Simulation summary

[r2SCAN+rVV10] GaCrSe3 (Cmc2_1) (remark: without LO-TO splitting): highest Γ-point phonon frequency = 290 cm-1